h-boron nitride [P63/mmc], defect pair of the hydrogen interstitial and the boron vacancy, at the measured lattice, charge -2, atom: B with 4 N at 1.53 to 1.64 Å, 3.0 Å from the defect; r2SCAN ΔSCF (remark: such values missed their lab check, which had only other elements); core-level B 1s binding-energy shift (relative to the perfect crystal): -1.66 eV; initial-state part of the B 1s shift (relative to the perfect crystal): -1.59 eV; final-state (screening) part of the B 1s shift (relative to the perfect crystal): -0.07 eV